Computed values

We ran HSE06 with spin–orbit coupling on the Zn0.5625Mg0.4375Se0.9375Te0.0625/Hg0.3125Zn0.0625Cd0.625S heterojunction on InP(001) and found that its conduction band offset (second layer relative to the first layer) is -1.125 eV, its valence band offset (first layer relative to the second layer) is 0.151 eV, its computed Eg(first layer) is 2.487 eV and its computed Eg(second layer) is 1.512 eV.